First-principles data

Q: What does MACE-MPA-0 (machine-learned potential) give for ZnPbO3 (space group R-3)?
A: The energy relative to the R3c order is 21.27 meV/atom.